Computed values

Q: What does PET-OMat-S (machine-learned potential) give for HfZrO4 (HZO) (Cmmm) (-1.5% biaxial strain parallel to (001))?
A: The strain energy is 6.223 meV per atom and the avg. in-plane stress (+ = tension) is -5.247 GPa.

Q: What does PET-OMat-S (machine-learned potential) give for In3GaPSb2As (Pmm2) (-1% uniaxial strain along [001])?
A: The strain energy is 0.454 meV per atom and the σ (uniaxial, tension positive) is -0.456 GPa.

Task: estimate the PBEsol+D3(BJ) result for ZnCdCl4 (C2/m) (sheared by +3% between the [010] and [001] axes).
Answer: strain energy 1.398 meV per atom and τ 0.686 GPa

Q: What does r2SCAN give for a 2D form of SnGeBi4Se8 (biaxially strained in plane by +1.2%)?
A: The strain energy is 1.783 meV per atom and the mean in-plane 2D stress (positive = tensile) is 1.117 N/m.

Task: estimate the PET-MAD-S 1.6 (machine-learned potential) result for GeSi5N8 (Pm) (biaxially strained by +3% in the (010) plane, cell otherwise fixed).
Answer: strain energy 32.56 meV per atom and avg. in-plane stress (+ = tension) 15.31 GPa

Q: What does LDA give for Si2GeSn (P-4m2) (biaxially strained by +2.4% in the (001) plane, cell otherwise fixed)?
A: The strain energy is 12.95 meV per atom and the avg. in-plane stress (+ = tension) is 3.578 GPa.

Task: estimate the PET-OMat-S+D3(BJ) (machine-learned potential) result for Zr3SiO8 (P-43m) (+3.6% uniaxial strain along [110]).
Answer: strain energy 9.642 meV per atom and σ (uniaxial, tension positive) 7.951 GPa

Q: What does r2SCAN give for WSiGe (P3212) (uniaxial strain ε = -0.75% along [0001])?
A: The strain energy is 0.783 meV per atom and the σ (uniaxial, tension positive) is -2.402 GPa.